Computed values

Q: What does HSE06-D3(BJ)//r2SCAN+rVV10 give for the reaction H2 → H* + H* (dissociative adsorption) on bare (010) surface of β-Ga2O3 (surface supercell of 1.37 nm²) (remark: not checked against measurements)?
A: The adsorption energy before reaction (negative if bound) is -0.25 eV and the reaction energy (from the separated reactants to the product, at the best site found) is -1.64 eV.